Crystal & Space group & Case & observed & Functional & Remark & Result \\
\hline
Fe3 Ge1 & #225 & (110) plane strained biaxially by -1% & - & MACE-MPA-0 (machine-learned potential) & - & energy relative to the unstrained cell 2.668 meV/atom; mean in-plane stress, positive in tension -3.653 GPa \\
Br4 C1 & #15 & at 8 GPa & - & vdW-DF3-opt1 & - & calculated smallest direct gap 2.275 eV \\
Ru1 Si1 Zr1 & #62 & same cell size and shape as TiRuSi & unstrained Ru1 Si1 Zr1 (Fe2P type, P-62m): band gap 0 eV (a metal, no gap) & DFT-PBEsol & - & calculated band gap 0.00 eV \\
C4 Ta2 Ti1 V1 & #160 & - & - & PET-OMAD-S (machine-learned potential) & - & energy of formation -0.72 eV/atom \\
BeCd3S2Te2 & R3m & - & - & DFT-PBEsol & without LO-TO splitting & top optical phonon 574 cm-1 \\
Pb1 S3 V1 & #36 & ↑↓↑↓ spin stacking of (001) planes & - & DFT-HSE06 & doubtful: it includes the strain energy of another functional's geometry & energy relative to the ferromagnetic start 19.52 meV per V atom \\
Hf1 O6 Sr2 Ti1 & #123 & at 7.5 GPa & - & DFT (LDA) & - & volume 12.1 Å³/atom \\
Sn9Si7 & P3m1 & -0.75% biaxial strain in the (0001) plane & - & MACE-MPA-0 (machine-learned potential) & - & volume 28.2 Å³/atom \\
Ag2 Ba2 In1 S2 Se4 Y1 & #12 & uniaxial strain ∥ [100]: -0.75% & - & DFT-PBEsol & - & volume 24.5 Å³/atom \\
Hg3 Se5 Zn2 & #8 & - & - & DFT-PBEsol & - & energy of formation -0.37 eV/atom \\
Ag1 Co4 Pd1 & #123 & - & - & PET-OMat-S (machine-learned potential) & - & bulk modulus 149 GPa \\
Ga2 Mg1 Te4 & #40 & - & - & sX-LDA & - & calculated smallest direct gap 0.631 eV \\
C$_{4}$H$_{7}$BrINTe$_{2}$ & #9 & at 9 GPa & - & MS-B86bl & - & mean electron mass 1.40 m_e \\
In4NP2As & P3m1 & - & - & MACE-MPA-0 (machine-learned potential) & - & lowest optical phonon at the zone centre (negative if imaginary) 20.55 cm⁻¹ \\
Mg1 Nb5 O12 & #5 & - & - & PBEsol+DMFT & - & largest lasting moment of a d shell in the paramagnet 0.154 μB; largest instantaneous moment of a d shell 1.424 μB; mass enhancement of the quasiparticles 1.202 \\
Cd2 La5 Sn1 & #140 & - & - & DFT (LDA) & - & density of states within about 0.4 eV of the Fermi level 1.307 states/eV per atom \\
B6 Lu2 Mg1 & #191 & ordered P6/mmm structure with 67% unlike-atom pairs & - & DFT-HSE06 & - & density of states within about 0.4 eV of the Fermi level 0.172 states/eV per atom \\
Hf1 La1 O6 P1 & #149 & - & - & DFT-r2SCAN & - & elastic Debye temperature 457.2 K \\
γ-Ge3N4 & Fd-3m & -2.4% biaxial strain in the (110) plane & - & PBEsol+D3 & - & volume 9.6 Å³/atom \\
C16H4Cl4P4 & P-1 & at 1.5 GPa & - & rVV10 & doubtful: the k-mesh, or the interpolation on it, may be too coarse & mean distance to the nearest neighbour 1.409 Å; mean distance from the P site to its 2 nearest neighbours 1.780 Å \\
In1 Mn1 Pd6 & #123 & - & - & WC & - & density of states within about 0.2 eV of the Fermi level 0.862 states/eV per atom; spin polarisation near the Fermi level 2.21 %; largest spin moment on one atom 3.630 μB \\
V2MoIr9 & P4/mmm & - & - & DFT-HSE06 & - & density of states within about 0.4 eV of the Fermi level 0.438 states/eV per atom \\
C$_{6}$H$_{10}$F$_{6}$N$_{2}$Si & #13 & - & - & HSE06+D3 & - & mean electron mass 2.43 m_e \\
F1 Hg1 & #139 & at 1.5 GPa & - & vdW-DF-cx & - & lowest optical phonon at the zone centre (negative if imaginary) 45.08 cm⁻¹ \\